DFT results

When Li5NCl2 in R-3m is calculated with DD-r²SCANH, the computed band gap is 4.4 eV.
When ordered GeI0.5Cl3.5 in R3m, no. 160 is calculated with HSE06, the computed band gap is 4.2 eV.
When N1 Na2 O2 V1 in Pna21, no. 33 is calculated with HSE06, the computed band gap is 3.9 eV.
When Pd4Al5Si3 in P-43m is calculated with PBEsol, the computed band gap is 0.0 eV.
When CuZnGeSi2As5 in P1 is calculated with HSE06, the computed band gap is 1.1 eV.
We ran r²SCAN on KZnScTe3 in Amm2 and found that its computed band gap is 1.2 eV.
When F5 O2 Pb2 V1 in P-1, no. 2 is calculated with r²SCAN, the computed band gap is 2.8 eV.
When TiSi5N8 in I-4 is calculated with r²SCAN, the computed band gap is 3.1 eV.
When Ga1 H2 I2 N1 in P212121, no. 19 is calculated with HSE06, the computed band gap is 4.2 eV.
When thallium(I) chloride (TlCl) in I41/amd, no. 141 is calculated with DD-r²SCANH with spin-orbit coupling, the computed band gap is 3.5 eV. In experiments on TlCl (cubic, Pm-3m), the band gap is 3.2 eV.
When Cd1 Ge5 Te6 in Cm, no. 8 is calculated with r²SCAN+rVV10, the computed band gap is 0.0 eV.
When Rb1 S3 Y1 Zn1 in Cmcm, no. 63 is calculated with r²SCAN+rVV10, the computed band gap is 3.0 eV.
When AgHgVO4 in C2 is calculated with r²SCAN+rVV10, the computed band gap is 1.6 eV.
When Au1 O4 Pd1 Rb3 in Cmcm, no. 63 is calculated with HSE06, the computed band gap is 3.2 eV.
When Cd1 Li1 Sb1 in P63mc, no. 186 is calculated with HSE06, the computed band gap is 0.7 eV.
We ran HSE06 on Cd(OH)F in Pmn21 and found that its computed band gap is 3.8 eV.